DFT results

HSE06-D3(BJ)//r2SCAN+rVV10 with a ωB97M-V cluster correction gives the reaction AsH3(g) + Cl* → AsH2* + HCl(g) (exchange with a surface group; the two bonds swap partners) at a surface Ge atom next to Si on chlorine-terminated Si(001)-2×1 surface (calculated in a cell of 2.36 square nanometers) (remark: not checked against measurements) an E_ads before reaction (negative = bound) of -0.18 eV, a reaction energy with reactants and products at infinite separation of -0.07 eV and a ΔE (separated reactants → adsorbed products, before desorption) of 0.09 eV. ωB97M-V//r2SCAN+rVV10 with a CCSD(T) cluster correction predicts that the reaction O-SiMe2(NMe2)* + H2O2 → O-SiMe2(OOH)* + HNMe2 (co-reactant's ligand exchange; following O-H* + SiMe2(NMe2)2 → O-SiMe2(NMe2)* + HNMe2; the grafted Si is bonded to one O of the surface) on OH-terminated α-cristobalite SiO2(101), 4.9 single SiOH/nm² (cell cross-section 1.63 nm² parallel to the surface) (remark: not checked against measurements) has a reactant adsorption energy (negative if bound) of -0.69 eV, an energy of the separated products relative to the separated reactants of -0.32 eV, a reaction energy ΔE, separated reactants → adsorbed products (before desorption) of -1.25 eV and a desorption energy of the gaseous product of 0.93 eV. ωB97M-V//r2SCAN+rVV10 predicts that the ligand transfer F* + HI → I* + HF, which hands I to a top Al atom (originally bonded to 3 O and 3 F) on fluorinated α-Al2O3(0001), with 15.3 F per nm² (1.37 nm² cell) (remark: not checked against measurements) has a reactant adsorption energy before reaction (negative means binding) of -0.17 eV, a ΔE (separated reactants → separated products) of 1.78 eV, a reaction energy before product desorption, relative to the separated reactants of 1.65 eV and a product desorption energy of 0.13 eV. HSE06-D3(BJ)//r2SCAN+rVV10 gives the reaction SiH3CH3(g) → SiH2CH3* + H* (dissociative adsorption; SiH2CH3 goes to the Sn atom and H to the Si atom) at the two atoms of one dimer (bare Si and bare Sn) on bare Si(001)-2×1 surface (cell cross-section 2.36 nm² parallel to the surface) (remark: not checked against measurements) a reactant adsorption energy (negative if bound) of -0.73 eV and a ΔE_rxn from the separated reactants to the product, at the most favourable site found of -1.84 eV. ωB97M-V//r2SCAN+rVV10 gives the reaction S-H* + HfCl4 → S-HfCl3* + HCl (first ligand exchange) on Ge(100)-(2×1), with one SH and one H on each dimer, and every SH on the same side of the row (1.28 nm² cell) (remark: not checked against measurements) a reactant adsorption energy (negative if bound) of -1.02 eV, an energy of the separated products relative to the separated reactants of 0.10 eV, a reaction energy for the lowest-energy site found, between separated reactants and separated products of -0.05 eV, a reaction energy ΔE, separated reactants → adsorbed products (before desorption) of -0.17 eV and a desorption energy of the gaseous product of 0.27 eV. RPBE//r2SCAN+rVV10 gives the reaction AsH2C(CH3)3(g) → AsHC(CH3)3* + H* (dissociative adsorption) at neighbouring atoms of two dimers in one row (bare Si and bare Si) on otherwise H-saturated Si(001)(2×1) (cell cross-section 2.36 nm² parallel to the surface) (remark: not checked against measurements) a reactant adsorption energy (negative if bound) of -0.43 eV and a product energy referenced to the separated reactants of -2.03 eV. RPBE//r2SCAN+rVV10 predicts that the ligand transfer O* + Hacnac → O-H* + acnac* (acnac = 4-iminopent-2-en-2-olate), which hands acnac to a top Mo atom (originally bonded to 6 O) on bare α-MoO3(010) (1.29 nm² cell) (remark: not checked against measurements; its electronic state is in doubt; the slab may be too thin) has a reactant adsorption energy before reaction (negative means binding) of -0.03 eV. r2SCAN+rVV10 gives the etch step CH3F(g) → CH3 (on 1 O) + F (on 1 Mg) (CH3F breaking its C-F bond) on MgO(100) (clean surface) (computational cell spanning 1.41 nm² in the surface plane) (remark: not checked against measurements) an E_ads of the reactant (negative if bound) of -0.43 eV and a relative energy of the product (separated reactants = 0) of -0.35 eV. HSE06-D3(BJ)//r2SCAN+rVV10 predicts that the ligand transfer F* + Si(CH3)4 → CH3* + SiF(CH3)3, which hands CH3 to a top Zn atom (originally bonded to 5 F) on ZnF2 (110) surface (simulation cell with a 1.65 nm² cross-section parallel to the surface) (remark: not checked against measurements) has a reactant adsorption energy before reaction (negative means binding) of -0.90 eV, a ΔE (separated reactants → separated products) of 0.62 eV, a reaction energy before product desorption, relative to the separated reactants of -0.44 eV and a product desorption energy of 1.06 eV. RPBE//r2SCAN+rVV10 gives the reaction Mo(CO)6 → Mo(CO)5* + CO* (dissociative adsorption) on bare W(110) (1.13 nm² cell) (remark: not checked against measurements) a reactant adsorption energy (negative if bound) of -1.79 eV and a product energy referenced to the separated reactants of -2.56 eV. HSE06-D3(BJ)//r2SCAN+rVV10 gives the etch step HCl(g) → Cl (on 1 Si) + H (on 1 N) (HCl splitting its H-Cl bond, starting over Si and N) on bare β-Si3N4(10-10) (1.32 nm² cell) (remark: not checked against measurements) an E_ads of the reactant (negative if bound) of -0.69 eV. HSE06-D3(BJ)//r2SCAN+rVV10 predicts that the reaction Ga(CH3)3(g) → Ga(CH3)2* + CH3* (dissociative adsorption; Ga(CH3)2 goes to the N atom and CH3 to the Ga atom) at two top atoms that surface each other across a trough (bare Ga and bare N) on clean GaN(10-10) (1.32 nm² cell) (remark: not checked against measurements) has a reactant adsorption energy (negative if bound) of -1.79 eV and a product energy referenced to the separated reactants of -2.12 eV. rev-vdW-DF2//r2SCAN+rVV10 predicts that the reaction O-H* + MoO2Cl2 → O-MoO2Cl* + HCl (first ligand exchange) on amorphous InGaZnO4 with 6.9 OH per nm² (1.16 nm² cell) (remark: not checked against measurements; one patch of a glass that a learned potential made) has a reactant adsorption energy (negative if bound) of -1.46 eV, an energy of the separated products relative to the separated reactants of -0.73 eV, a reaction energy ΔE, separated reactants → adsorbed products (before desorption) of -1.05 eV and a desorption energy of the gaseous product of 0.31 eV. r2SCAN+rVV10 gives the ligand transfer F* + Si(CH3)4 → CH3* + SiF(CH3)3, which hands CH3 to a top Al atom (originally bonded to 4 F and 2 O) on amorphous AlOF (a-AlOF) (simulation cell with a 1.39 nm² cross-section parallel to the surface) (remark: not checked against measurements; one site of one small amorphous model; the starting site has a lower form) a reactant adsorption energy before reaction (negative means binding) of -0.61 eV and a reaction energy before product desorption, relative to the separated reactants of 0.41 eV. RPBE//r2SCAN+rVV10 gives the ligand transfer F* + Al(CH3)3 → CH3* + AlF(CH3)2, which hands CH3 to a top Zn atom (originally bonded to 4 F and 1 O) on fluorinated wurtzite ZnO(10-10) with 11.9 F/nm² (simulation cell with a 1.34 nm² cross-section parallel to the surface) (remark: not checked against measurements; the surface is metastable, as it has a lower form) a reactant adsorption energy before reaction (negative means binding) of 0.04 eV, a ΔE (separated reactants → separated products) of -0.36 eV, a reaction energy before product desorption, relative to the separated reactants of -0.73 eV, a product desorption energy of 0.37 eV and a ΔE_rxn (separated reactants → separated products, lowest-energy surface configuration found) of -0.80 eV. rev-vdW-DF2//r2SCAN+rVV10 predicts that the etch step CF3I(g) → CF3 (on 1 O and 1 Ti) + I (on 1 Ti) (CF3I breaking its C-I bond) on bare tetragonal SrTiO3(001), TiO2-ended (1.21 nm² cell) (remark: not checked against measurements) has a reactant adsorption energy before reaction (negative means binding) of -0.43 eV and an energy of reaction, separated reactants to product of -2.23 eV. r2SCAN+rVV10 predicts that the ligand transfer O* + COCl2 → O-COCl* + Cl*, which hands Cl to a top Hf atom (originally bonded to 5 O) on clean amorphous HfO2 surface (simulation cell with a 1.19 nm² cross-section parallel to the surface) (remark: not checked against measurements; one patch of a glass that a learned potential made) has a reactant adsorption energy before reaction (negative means binding) of -1.12 eV, an energy of reaction, separated reactants to product of -3.33 eV and a ΔE (separated reactants → product, best site) of -3.86 eV. r2SCAN+rVV10 predicts that the reaction Si2H6(g) → Si2H5* + H* (dissociative adsorption) at the two atoms of one dimer (bare Si and bare Si) on clean silicon (001) 2×1 surface with one antimony atom in the nearest like top-layer site not bonded to the site (cell cross-section 2.36 nm² parallel to the surface) (remark: not checked against measurements) has a reactant adsorption energy (negative if bound) of -0.59 eV and a product energy referenced to the separated reactants of -2.61 eV. rev-vdW-DF2//r2SCAN+rVV10 predicts that the etch step HBr(g) → Br (on 3 Au) + H (on 1 Au) (HBr breaking its H-Br bond) on bare gold (111) facet (simulation cell with a 1.16 nm² cross-section parallel to the surface) (remark: not checked against measurements) has a reactant adsorption energy before reaction (negative means binding) of -0.24 eV and an energy of reaction, separated reactants to product of -0.29 eV. rev-vdW-DF2//r2SCAN+rVV10 gives the reaction HfCl4 → HfCl3* + Cl* (dissociative adsorption) on bare TiN film surface, (100) orientation (cell cross-section 1.16 nm² parallel to the surface) (remark: not checked against measurements) a reactant adsorption energy (negative if bound) of -3.20 eV. RPBE//r2SCAN+rVV10 predicts that the etch step *Zr + *OH + HCl(g) → *Zr-Cl + H2O(g) (HCl turning OH into H2O; once the site has reacted with 1 HCl) on adsorbate-free m-ZrO2(-111) (simulation cell with a 1.33 nm² cross-section parallel to the surface) (remark: not checked against measurements) has a reactant adsorption energy before reaction (negative means binding) of 0.04 eV and a reaction energy before product desorption, relative to the separated reactants of -0.29 eV. HSE06-D3(BJ)//r2SCAN+rVV10 gives the ligand transfer F* + Hacac → acac* + HF, which hands acac to a top Al atom (originally bonded to 6 F) on α-AlF3(01-12) at its sixfold site (1.92 nm² cell) (remark: not checked against measurements) a reactant adsorption energy before reaction (negative means binding) of -2.22 eV, a reaction energy before product desorption, relative to the separated reactants of -2.15 eV and a ΔE_rxn (separated reactants → separated products, lowest-energy surface configuration found) of -1.23 eV. RPBE//r2SCAN+rVV10 predicts that the reaction Al(CH3)3(g) → Al(CH3)2* + CH3* (dissociative adsorption; Al(CH3)2 goes to the As atom and CH3 to the In atom) at two bonded surface atoms (bare In and bare As) on clean InAs (110) (cell cross-section 1.57 nm² parallel to the surface) (remark: not checked against measurements) has a reactant adsorption energy (negative if bound) of -0.07 eV and a product energy referenced to the separated reactants of 0.17 eV. rev-vdW-DF2//r2SCAN+rVV10 predicts that the etch step HF(g) → F (on 1 Mo) + H (on 2 Mo) (HF splitting its H-F bond, starting over Mo and S) on monolayer MoS2, with one top S in 16 missing (computational cell spanning 1.40 nm² in the surface plane) (remark: not checked against measurements) has an E_ads of the reactant (negative if bound) of -0.20 eV and a relative energy of the product (separated reactants = 0) of -0.08 eV. RPBE//r2SCAN+rVV10 predicts that the ligand transfer F* + SiCl2(CH3)2 → Cl* + SiFCl(CH3)2, which hands Cl to the added Zr atom (originally bonded to 6 F) on β-ZrF4(100) carrying one extra ZrF4 formula unit (simulation cell with a 1.54 nm² cross-section parallel to the surface) (remark: not checked against measurements) has a reactant adsorption energy before reaction (negative means binding) of 0.13 eV, a ΔE (separated reactants → separated products) of 0.14 eV, a reaction energy before product desorption, relative to the separated reactants of 0.12 eV, a product desorption energy of 0.02 eV and a ΔE_rxn (separated reactants → separated products, lowest-energy surface configuration found) of -0.05 eV.